r²SCAN+rVV10 with HSE06 band edges run on Pnma IrSi(011) on P42/mnm ZnF2(101) (remark: this method failed a lab check: a barrier's change between two metals on one substrate) finished: electron barrier height = 0.715 eV, hole barrier height = 5.44 eV
r²SCAN+rVV10 run on Pm-3m TbHg(111) on P3121 Se(10-10) (remark: this method failed a lab check: work of separation) finished: ideal work of separation = 4.11 J/m²
r²SCAN+rVV10 run on Pm-3m ZrRh3(111) on P4/mmm CoPt(101), fit 2 finished: ideal work of separation = 4.66 J/m², shortest distance across the interface = 2.61 Å, Φ(ZrRh3) − Φ(CoPt) = -0.478 eV
r²SCAN+rVV10 run on P-3m1 Ag2F(01-11) on I-42d CuGaTe2(110) finished: shortest distance across the interface = 1.92 Å, interface dipole (ID) = 0.335 eV
r²SCAN+rVV10 run on Pd3Sn(111) with a NdGa2(0001) overlayer finished: ideal work of separation = 2.78 J/m², shortest distance across the interface = 2.76 Å, Φ(NdGa2) − Φ(Pd3Sn) = -1.25 eV
r²SCAN+rVV10 with HSE06 band edges run on AgAlSe2(101) with a LaOF(100) overlayer finished: valence band lineup (LaOF measured from AgAlSe2) = -1.19 eV, conduction band lineup (LaOF measured from AgAlSe2) = 2.89 eV
r²SCAN+rVV10 run on In2Ge2O7(110) with a TiAl3(112) overlayer (remark: this method failed a lab check: work of separation) finished: ideal work of separation = 1.93 J/m²
r²SCAN+rVV10 run on monoclinic HfTa2Se6 in C2/m finished: density ρ = 8.12 g/cm3, decomposition energy ΔEd (compound minus competing phases) = 41 meV atom⁻¹, cohesive energy = 5.50 eV/atom, DOS at the Fermi level = 0.51 per eV per atom